formula & space group & functional & spin splitting between the valence band edges [eV] & opposite-spin CBM relative to the overall CBM [eV] \\
\hline
monoclinic EuPO$_4$ & - & DFT-r2SCAN & 0.18 & 3.98 \\
EuAtCl & Pnma & r²SCAN+rVV10 & 2.24 & 0.44 \\
V$_4$O$_3$F$_9$ & P1 & r²SCAN+U & 2.27 & 0.89 \\
TiCaF$_5$ & C2/c & r²SCAN+U & 4.16 & 0.67 \\
MoMgF$_5$ & P2$_1$/c & r²SCAN+U & 2.90 & 0.47 \\
C$_{12}$H$_{12}$CuN$_4$O$_4$ & C2/c & r²SCAN+rVV10 & 0.12 & 1.32 \\
Cr$_8$FeMn$_3$O$_{16}$ & Cm & r²SCAN+U & 0.73 & 0.15 \\
Pu$_2$ThCa$_3$N$_6$ & C2/m & DFT-r2SCAN & 1.00 & 0.44 \\
CsEuTaS4 & P21/m & r²SCAN+rVV10 & 2.19 & 0.05 \\
PuNaK$_2$F$_6$ & P2$_1$/c & r²SCAN+U & 4.40 & 0.61 \\
Cs6Mn3Cl14 & P3 & r²SCAN+U+rVV10 & 0.86 & 1.76 \\
Mn(NH$_2$SO$_3$)$_2$·4H$_2$O & P2$_1$/c & r²SCAN+U+rVV10 & 1.51 & 0.19 \\